Fe4 Ga1 In1 Y4 (C2/m) by PET-OMat-S (machine-learned potential) => formation energy -0.21 eV atom⁻¹
Mo1 Ta3 W3 (R3m) by r²SCAN => unit-cell parameter a 4.532 Å, unit-cell parameter c 19.59 Å, ρ$_{calc}$ 17.02 g/cc, ⟨d$_{NN}$⟩ 2.771 Å, separation of the closest pair of atoms 2.767 Å
Au1 Pt2 (110) (I4/mmm), 7.9 Å slab by r²SCAN => calculated E$_{g}$ 0.00 eV
ZrTi3Au4 (P4mm), Nb substituting for Zr, 1 in 4 by HSEsol => density of states within about 0.4 eV of the Fermi energy 0.374 states/eV per atom
SnCdSSe (Pmmn) by r²SCAN => unit-cell parameter a 4.072 Å, b-axis length 5.786 Å, unit-cell parameter c 8.113 Å, ρ$_{calc}$ 5.945 g/cc, ⟨d$_{NN}$⟩ 2.801 Å, mean interatomic distance between selenium and its 6 nearest neighbouring atoms 2.900 Å
La1 Ni6 Si4 (P-6m2), Bi$_{\mathrm{Si}}$ defect (9-fold site), sublattice concentration 1/12 by TM (remark: doubtful: it includes the strain energy of another functional's geometry) => energy of substitution 2.76 eV
Bi3 Sb1 Se3 Te3 (Cm), F$_{\mathrm{i}}^{0}$ defect, simulation box of 30 atoms by rVV10 (remark: doubtful) => net μ$_{spin}$ per cell 0.433 μB, maximum site-projected spin moment 0.056 μB
fergusonite LuTaO$_{4}$ (C2/c) by r²SCAN => calculated largest eigenvalue gap in the neighborhood of the Fermi level 4.620 eV, calculated E$_{LUMO}$ − E$_{HOMO}$ 4.620 eV
S1 Te1 W1 (R3m), ultrathin sheet, 4 layers thick by DFT-LDA (remark: doubtful) => WF 3.41 eV
Mg1 O1 Sc2 Y1 (P4/mmm), Mg$_{\mathrm{Y}}^{0}$ defect, pure-element reservoirs, 30-atom supercell by DFT-LDA (remark: doubtful: it includes the strain energy of another functional's geometry) => formation enthalpy 1.29 eV
Ti3Pt (Pm-3n) by MACE-MPA-0 (machine-learned potential) => Voigt–Reuss–Hill shear modulus 69.65 GPa, isotropic Young's modulus in the Voigt–Reuss–Hill (VRH) scheme 185.9 GPa, elastic constant C$_{11}$ 263.2 GPa, elastic constant C$_{12}$ 148.8 GPa, elastic constant C$_{44}$ 79.44 GPa, Poisson's ratio (Voigt–Reuss–Hill average) 0.334
I2 S2 Zr1, Br$_{\mathrm{I}}$ defect in a sheet, sublattice concentration 1/12 by HLE17 => EA 5.97 eV